Simulation summary

- B-Ta$_2$O$_5$, In at the Ta position (In$_{\mathrm{Ta}}$): HSE06 (remark: further charges may be stable) (0/−1) acceptor level above the valence band 0.87 eV, (0/−1) acceptor level below the conduction band 3.83 eV, (−1/−2) double acceptor level above the valence band 1.27 eV, (−1/−2) double acceptor level below the conduction band 3.43 eV
- A15 V3Si (Pm-3n), neutral Si vacancy, Si-rich: r2SCAN (remark: ends as V on Si's site beside a vacancy of V) formation energy without structural relaxation 5.40 eV
- ordered Mg$_{0.2}$Cd$_{0.8}$S (I$\bar{4}$, no. 82), Ni at the Mg position (Ni$_{\mathrm{Mg}}$): HSE06 (+1/0) donor level above the valence band 0.13 eV, (+1/0) donor level below the conduction band 2.46 eV, (0/−1) acceptor level above the valence band 2.54 eV, (0/−1) acceptor level below the conduction band 0.04 eV
- Mg3ZnO4 (Cm), Ho on Zn's site: r2SCAN with HSE06 band edges (remark: 4f levels left out) (+1/0) donor level above the valence band 4.21 eV, (+1/0) donor level below the conduction band 0.11 eV
- SbSe$_2$ (C2/m, no. 12), Sb vacancy defect (v$_{\mathrm{Sb}}$), at the chemical potential limit most favorable to the defect: r2SCAN+rVV10 with HSE06 band edges formation energy ΔE$_f$ with the Fermi level at the center of the bandgap 0.71 eV
- Be5Te3Se2 (I-4m2), (001) surface, ending in half a plane of Be over Se, Be and Te, from the bulk band edges: r2SCAN electron affinity (EA) 3.06 eV
- PKU-5 (Al4B6O15), Be on B's site, site 9b at 0.18 0.04 0.31: r2SCAN with HSE06 band edges (remark: further charges may be stable) emission FWHM at 300 K for electron capture in charge state 0 0.89 eV
- zinc blende Si$_{0.5}$Ge$_{0.5}$ (F$\bar{4}$3m, no. 216), P–O complex (P$_{\mathrm{Si}}$–O$_{\mathrm{i}}$), compositionally ordered alloy: r2SCAN (remark: P_Si–O_i(+1) can rearrange into a lower defect; P_Si(+1) can rearrange into a lower defect) E$_b$ ((P$_{\mathrm{Si}}$-O$_{\mathrm{i}}$)[+1] from P$_{\mathrm{Si}}$[+1] + O$_{\mathrm{i}}$[0], isolated defects minus complex) 0.16 eV